When an interstitial Ag atom in amorphous hydrogenated silicon nitride, a-SiN:H, containing 20 at.% H (charge state 0, averaged over the lowest-energy site in each cell) is calculated with r2SCAN+rVV10 on r2SCAN geometries (remark: not checked against measurements; the glass is a bond-switching model; the glass settled further in some cells), the solution energy with respect to elemental bulk Ag is 2.03 eV and the E_sol (ref. free Ag atom) is -1.14 eV.

When the reaction Al* + en(g) → Al(en)* (en = ethylenediamine) at a top Al atom (originally bonded to 3 F and 3 O) on fluorinated α-Al₂O₃(0001) with 10.2×10¹⁴ F/cm² (rebuilt surface geometry, in-plane cell area 1.37 nm²) is calculated with ωB97M-V//r2SCAN+rVV10 (remark: not checked against measurements; a state may be metastable; the surface has many rebuilt forms, and lower ones may exist), the ΔE_uptake of the ligand is -3.36 eV.

When the Zr_La–Oᵢ complex in hexagonal La₂O₃ (space group #164) (charge 0, spin 1/2, about Cs symmetry, nucleus: La with 7 O at 2.37 to 2.71 Å, 2.55 Å from the atom with the most spin, mean of 2 alike) is calculated with DFT-HSE06 (remark: this charge is never the stable one), the local spin population from Voronoi analysis is -0.002 electrons and the N_d↑ − N_d↓ in the atom's PAW sphere is -0.001 electrons.

We ran DFT-r2SCAN on an O atom (bonded to 3 In and 1 Ga; 3.33 Å from the defect) at an O vacancy (charge +2; the missing O was bonded to 4 In; nearest metals In at 2.2 Å, In at 2.4 Å, In at 2.5 Å, In at 2.8 Å and Zn at 3.3 Å) in amorphous oxide with a metal composition of In:Ga:Zn = 3:1:1 (remark: not checked against measurements; a learned potential made the glass; includes a lasting rearrangement of the glass; without the cell's charged background, about 0.2 eV higher per unit of positive charge; with the core hole its sign may differ) and found that its O 1s XPS binding energy shift (initial-state approximation) referenced to the mean of all O sites in the defect-free film is 0.08 eV and its initial-state oxygen 1s core-electron binding energy minus that of the same atom without the defect is 0.07 eV.

When antipolar orthorhombic (Pbca) Hf0.5Zr0.5O2 with Ta on 12.5% of the cation sites and N on 6.25% of the anion sites (stress-free, one quasi-random Hf14Zr14Ta4O60N4 cell) is calculated with r2SCAN+rVV10, the ECN(Ta) is 6.8, the d_mean(Ta), bond length is 2.076 Å, the ECN(Hf) is 6.8, the d_mean(Hf), bond length is 2.135 Å, the ECN(Zr) is 6.8 and the d_mean(Zr), bond length is 2.150 Å.

We ran B3LYP-D4/C-PCM on the first transition state of Si-O bond breaking in the aqueous etching of SiO₂ by H₃PO₄ (modeled with the Si(OH)F₂-OSiH₃ cluster) (no further explicit waters, etchant at 1 mol/L, associative path; at this point: Si-O forms) and found that its d(Si–O) for the bond to the leaving group is 1.612 Å, its unsigned wavenumber of the imaginary mode is 135 cm⁻¹, its forming Si–O bond distance is 2.214 Å and its angle θ between the incipient bond and the bond to the leaving group (LG) is 83 °.

When the Ti_Ga–Oᵢ complex in β-Ga₂O₃ (space group #12) (charge 0, spin 1/2, on the Ga site with 6 O at a mean 2.00 Å, about C1 symmetry, nucleus: O with 3 Ga at 1.81 to 1.96 Å, 4.35 Å from the atom with the most spin) is calculated with DD-PBE0 on HSE06 geometries (remark: this charge is never the stable one), the isotropic hyperfine interaction with the oxygen-17 nucleus is -16.4 MHz, the axial component of the ¹⁷O hyperfine tensor, (A∥ − A_iso)/2 is -4.78 MHz, the ¹⁷O quadrupole coupling constant is 6.47 MHz and the local spin population from Voronoi analysis is 0.026 electrons.

We ran rev-vdW-DF2 on the reaction CH2CCH* → CHCCH* + H* on Mo/Si-terminated tetragonal MoSi2(110) (remark: not checked against measurements) and found that its reaction energy E_rxn, non-interacting separate adsorbates is 0.28 eV.

When the reaction Si-C + H2 → Si-H + H-C of one molecule with one Si-C bond in amorphous SiCN:H dielectric whose H atomic fraction is 21% (represented by Si₄₆N₃₂C₂₆H₂₈) (at one 1.96 Å bond picked as typical, with the attacked Si bonded to 3 N and 1 C, and the leaving C to 4 Si at angles of 111°, 122° and 127° to the bond, with the molecule beside it, before it reacts) is calculated with r2SCAN+rVV10 (remark: the glass is a bond-switching model), the distance between the attacked Si and the leaving C is 1.96 Å, the Si–H distance (attacked atom to the molecule's attacking atom) is 4.94 Å, the H···H distance (attacking atom of the molecule to transferred atom) is 0.74 Å and the distance between the leaving C and the transferred H is 5.20 Å.

We ran DFT-HSE06 on W on Zn's site with added H near the interface of amorphous HfO2 on amorphous InGaZn4O7 (0.3 Å into the amorphous HfO2 from interface 1) (remark: one site in one model) and found that its net spin polarization N↑ − N↓ in charge state +2 is 1 μ_B and its peak single-atom spin from Hirshfeld population analysis, on W, in the +2 charge state is 0.69 μ_B.

When the band of the Al-O stretch of OH bonded to Al, Ga and In (mixed with the Ga-O stretch of O bonded to Al, Ga and In; 2 modes per cell) at the reacting site after the step O-H* + O-AlMe2* → (O)2AlMe* + CH4 (earlier: AlMe3 monomer binds at O-H and loses Me as CH4) on amorphous InGaZnO₄ surface carrying 6.9 × 10¹⁴ OH/cm² (simulation cell of 1.2 nm²) is calculated with r2SCAN+rVV10 (remark: not checked against measurements; one small patch, and a learned potential made the glass; noisy force constants; the product may have lower forms), the integrated IR absorption intensity per cell, polarised along the surface normal is 10 km/mol.

We ran LAK ΔSCF on r2SCAN geometries on an O atom (neighbours Ga at 1.83 Å (which has 4 O), Ga at 1.85 Å (4 O), In at 2.53 Å (6 O); 2.79 Å from the defect) at an O vacancy (charge +2; the missing O was bonded to 1 In and 3 Ga; nearest metals Ga at 1.8 Å, Ga at 2.3 Å, In at 2.8 Å, Ga at 3.2 Å and Ga at 3.5 Å) in a-In-Ga-O (cation ratio In:Ga = 1:2) (remark: not checked against measurements; a learned potential made the glass; without the cell's charged background, about 0.2 eV higher per unit of positive charge) and found that its O 1s core-level binding energy shift relative to the O average in the defect-free film is -0.19 eV.